- magnesium zinc tin oxide MgZn3Sn2O8 [#44], neutral V_Zn (6-fold site), 28-atom cell, chemical potentials of the pure elements: DFT-LDA (remark: doubtful: it includes the strain energy of another functional's geometry) defect formation energy 6.22 eV
- vanadium hafnium niobium carbide VHfNbC3 [#156], neutral Va_V, 24-atom cell, chemical potentials of the pure elements: r²SCAN+SOC defect formation energy 5.89 eV
- V-Mo-Fe compound V2MoFe [#225], (1 1 0)-oriented surface, t_film = 6.2 Å: DFT (r2SCAN) surface energy 3.15 J/m2
- In2Al3As2Sb3 [#8]: r²SCAN+rVV10 computed band gap 0.99 eV
- 6R-TaS2, Fe_Ta (site 1 of 2), 1 of 8 replaced: r²SCAN+rVV10 lattice constant a 3.337 Å, lattice constant c 35.84 Å, mean distance from the doped site to its 6 nearest neighbours 2.345 Å, change in volume per atom -0.880 %
- Zr-Ir-Bi compound Zr6IrBi2 [#189]: DFT (PBEsol) volume 22.0 Å³/atom
- WTaSSe3 [#187], neutral V_Se (site 2 of 3), 36-atom supercell: optB88-vdW density of states within about 0.4 eV of the Fermi level 0.335 states/eV per atom
- tantalum vanadium oxide Ta2VO6 [#136], Lu_Ta, 1 of 8 replaced: OFR2 (remark: not the ground state; doubtful: it includes the strain energy of another functional's geometry) substitution energy -2.44 eV
- SrMnSi, (100) film, about 10 Å thick (on the ordered crystal's own axes), with Ba for the outermost Sr: HSE12 computed band gap 0.00 eV
- Ru3CoNi2 [Cm], (010) surface, 7.8 Å film: DFT (r2SCAN) (remark: doubtful) work function 4.49 eV
- Ir2CuO6 [P42/mnm]: SevenNet-l3i5 (machine-learned potential) elastic constant C11 210.6 GPa, elastic constant C12 256.7 GPa, elastic constant C13 211.0 GPa, elastic constant C33 451.8 GPa, elastic constant C44 77.99 GPa
- ordered Mg0.5Zn0.5La(1 1 0) slab [#225], t_film = 5.4 Å: r²SCAN+D3(BJ)-ATM density of states within about 0.2 eV of the Fermi level 1.401 states/eV per atom
- Ag2Al [Cm], (010) surface, 7.3 Å film: DFT-LDA (remark: doubtful) density of states within about 0.2 eV of the Fermi level 0.297 states/eV per atom
- lanthanum platinum gallium germanide La2Pt2Ga3Ge3 [#5]: DFT (PBEsol) energy of formation -0.85 eV/atom
- Zr-Ti-Ag compound Zr3Ti2Ag [#123]: HISS computed band gap 0.00 eV
- calcium yttrium selenide Ca6YSe8 [#225], neutral V_Se (6-fold site), 30-atom supercell: hybrid DFT (HSE06) density of states within about 0.4 eV of the Fermi level 0.000 states/eV per atom